DFT results

At the HSE06 level, a Sb–In defect pair (Sb(Sn)–In(Sn)) in rutile stannic oxide (charge +1, spin 1/2, about Cs symmetry, nucleus: Sn with 6 O at 2.05 to 2.08 Å, 4.77 Å from the atom with the most spin, mean of 2 alike) (remark: the isotropic part lacks core polarization) shows a principal ¹¹⁹Sn hyperfine value (smallest in size) of 15.2 MHz, a principal ¹¹⁹Sn hyperfine value (middle in size) of 17.7 MHz and a principal ¹¹⁹Sn hyperfine value (largest in size) of 17.8 MHz.